Simulation summary

HfSSe (P-3m1) / PET-MAD-S 1.6+D3(BJ) (machine-learned potential) / mean atomic volume: 24 Å³/atom
GeSnS₄, sheet / HSE / computed band gap Eg: 1.9 eV
ScBa₂Cu₃O₇ (Pmmm), P = 8 GPa / GGA-PBEsol / longest Cu bond length in the first coordination shell: 1.909 Å / volumetric change: -5.326 %
Nb₂O₅ (niobia) (P2/m) / r²SCAN / heat of formation: -2.9 eV/atom [experiment: formation enthalpy = -454 kcal/mol (high-temperature form, 298 K)]
HfZrSi2S8 (P422) / PET-MAD-S 1.6 (machine-learned potential) / mean atomic volume: 19 Å³/atom
GaAl₂As₂Sb (P3m1) / GGA-PBEsol / lowest zone-centre optic mode frequency (negative when imaginary): 48.54 cm^-1
Ti5Nb3 (Pm) / GGA-PBEsol (remark: doubtful: it includes the strain energy of another functional's geometry) / heat of formation: 0.1 eV/atom
CaTiO₃ (calcium titanium trioxide) (R3m) / GW (G0W0 from PBE) / computed minimum vertical band gap: 4.717 eV [experiment: CaTiO3 (orthorhombic perovskite, Pnma): smallest direct gap = 3.5 eV (Gamma-Gamma, approximate)]
HgSiN₂ (P3m1), (11-20)-plane biaxial strain: -1.2% / GGA-PBEsol (remark: doubtful) / electronic DOS in a window of about ±0.2 eV centered on the Fermi energy: 0.068 states/eV per atom
Rb₂PtC₂ (P-3m1) / HSE06@PBE / computed band gap Eg: 1.9 eV
SnZnSSe (P3m1) / HSE06@PBE / computed minimum vertical band gap: 1.744 eV
AlGaN2 (P4/mmm) / r²SCAN (remark: without LO-TO splitting) / highest Γ-point phonon frequency: 674 cm^-1
Ni2PtPd (I4/mmm) / PET-OMat-S (machine-learned potential) / bulk elastic modulus: 195 GPa
Cr2CoP3 (Pm) / GGA-PBE / mean atomic volume: 12 Å³/atom
InGaAl₂N₄ (P-42m), uniaxially strained by +0.8% along [001] / HSE06@PBE / computed band gap Eg: 3.1 eV
GaInO3 (P63/mmc) / GGA-PBEsol / me*: 0.18 m_e
LaLuO₃ (lanthanum lutetium oxide) (P3m1), (0001)-plane biaxial strain: -1.2% / GGA-PBE / lattice parameter a: 3.719 Å / unit-cell parameter c: 6.074 Å / ρ: 8.260 g/cm^3 / average distance from each atom to its closest neighbor: 2.278 Å / d_min(La–first shell): 2.333 Å / longest La bond length in the first coordination shell: 2.712 Å
WMoS₃Se (P3m1) / rev-vdW-DF2 / orientationally averaged effective hole mass (harmonic average): 0.894 m_e
Ag₅CuGaSn (Pmm2) / CHGNet 0.3.0 (machine-learned potential) / mean atomic volume: 18 Å³/atom
MnS (R-3m), +3% biaxial strain in the (10-10) plane, other dimensions held / CHGNet 0.3.0 (machine-learned potential) / strain energy: 10.67 meV atom⁻¹ / average in-plane normal stress (+ tensile, − compressive): 3.276 GPa
Fe₂PtPd (Pmm2), collinear AFM, moments changing sign from one (010) plane to the next / GGA-PBEsol / mean atomic volume: 13 Å³/atom
Mg₃ZnO₄ (Cmmm) / GGA-PBE / heat of formation: -2.3 eV/atom
Cr2Cu2C (P4/mmm) / r²SCAN (remark: not the ground state; doubtful: it includes the strain energy of another functional's geometry) / heat of formation: 0.5 eV/atom
Ta₆NbC₇ (Immm) / GGA-PBEsol (remark: without LO-TO splitting) / highest Γ-point phonon frequency: 665 cm^-1